{"compound": "otherwise clean InN(11-20) surface", "system": "reaction H2O(g) + H* → OH* + H2(g) (exchange with a surface group; the molecule's H atom bonds to the surface group's H atom, and the rest of the molecule stays on the surface) at a surface In atom, 1.40 nm² supercell", "method": "r2SCAN+rVV10", "remark": "not checked against measurements; a higher saddle may lie on the way; the barrier may be largely the molecule's release from another site; the saddle covers only part of the step", "activation energy with respect to the adsorbed reactant [eV]": 1.43, "ΔETS with reactants at infinite separation as reference [eV]": -0.11, "reverse activation energy from the adsorbed products [eV]": 0.05, "overall reaction barrier, maximum energy rise from any state to a subsequent state, including product desorption [eV]": 1.52}
{"compound": "Ga at the As site near the GaAs(110) interface with HfO2 on top", "system": "interface 1, upper (110) surface of GaAs adjoining HfO2: site 3.1 Å within GaAs, bonded to 4 Ga", "method": "HSE06", "remark": "one site in one model; this method missed its lab check", "isotropic Ga-69 hyperfine coupling constant of the atom with the largest spin density, charge state +1 [MHz]": -103.9}